Simulation summary

monoclinic HfO2 in P2_1/c, no. 14, defect pair of a nitrogen dopant on an oxygen site and a lanthanum dopant on a hafnium site (NO–LaHf), charge -1, spin 1/2, on the O site with 4 Hf at a mean 2.20 Å, about C1 symmetry, nucleus: O with 3 Hf at 2.05 to 2.15 Å, 2.79 Å from the atom with the most spin by HSE06 hybrid DFT (remark: this charge is never the stable one) → isotropic ¹⁷O hyperfine constant A_iso -8.67 MHz, uniaxial hyperfine constant b of the oxygen-17 nucleus (A∥ = a + 2b) -5.56 MHz, CQ(¹⁷O) -0.70 MHz, EFG asymmetry (Vxx − Vyy)/Vzz 0.52, Voronoi atomic spin population ρ 0.032 electrons, PAW-sphere s spin population of the atom 0.001 electrons
α-Al2O3 in R-3c, Ca on Al's site next to Cl on O's site, charge +2, spin 1, about C1 symmetry, nucleus: O with 4 Al at 1.87 to 2.24 Å and 1 O at 2.11 Å, with the most spin by PBEsol on HSE06 geometries → isotropic ¹⁷O hyperfine constant A_iso -18.3 MHz, uniaxial hyperfine constant b of the oxygen-17 nucleus (A∥ = a + 2b) -36.4 MHz, CQ(¹⁷O) -6.95 MHz, Voronoi atomic spin population ρ 0.453 electrons
monoclinic ZrO2 in P2_1/c, no. 14, defect pair of a fluorine interstitial defect and an aluminum dopant on a zirconium site (F_i–Al_Zr), charge -1, spin 1/2, about C1 symmetry, nucleus: O with 3 Zr at 2.05 to 2.11 Å, 4.6 Å from the atom with the most spin by DD-PBE0 on HSE06 geometries (remark: this charge is never the stable one) → isotropic ¹⁷O hyperfine constant A_iso -4.31 MHz, uniaxial hyperfine constant b of the oxygen-17 nucleus (A∥ = a + 2b) -3.13 MHz, CQ(¹⁷O) -0.79 MHz, Voronoi atomic spin population ρ 0.018 electrons
HfZrO4 in Pc, no. 7, defect pair of an aluminum dopant on a zirconium site and an aluminum dopant on a hafnium site (AlZr–AlHf), polar orthorhombic phase, Hf and Zr in alternate (001) planes, charge -1, spin 1/2, about C1 symmetry, nucleus: O with 1 Al at 1.95 Å, 1 Hf at 2.04 Å and 1 Zr at 2.17 Å, 2.46 Å from the atom with the most spin by PBEsol on HSE06 geometries (remark: this charge is never the stable one) → isotropic ¹⁷O hyperfine constant A_iso -15.6 MHz, uniaxial hyperfine constant b of the oxygen-17 nucleus (A∥ = a + 2b) -26.7 MHz, CQ(¹⁷O) -1.75 MHz, Voronoi atomic spin population ρ 0.170 electrons